Calculated properties

Task: estimate the r2SCAN result for LiNb15N16 in Fmm2.
Answer: mean atomic volume 10.6 Å³ per atom

Task: estimate the r2SCAN+rVV10 result for Al2SiTe in I-42d, tetragonal.
Answer: mean atomic volume 26.2 Å³ per atom